First-principles data

## the reaction Al(CH3CH(CH2)CH3)F* → AlF* + CH3CH(CH2)CH3* on Al/Ir-terminated IrAl(110)
harmonic transition-state theory on RPBE//rev-vdW-DF2 results
log10 of the forward rate constant in s⁻¹ (200 °C): 2.2
log10 of the forward rate constant in s⁻¹ (300 °C): 4.0
log10 of the forward rate constant in s⁻¹ (400 °C): 5.2
log10 of the backward rate constant in s⁻¹ (300 °C, per site at unit coverages): 4.2

## amorphous InGaZnO4 cooled from the melt at 3 K/ps, O atom (bonded to 2 In, 1 Ga and 1 Zn at 1.86 to 2.27 Å), melt-quench model no. 4, without defects
HSE06 on r²SCAN geometries results
remark: such values missed their lab check; a learned potential made the glass
quadrupole coupling C_Q of ¹⁷O: -2.72 MHz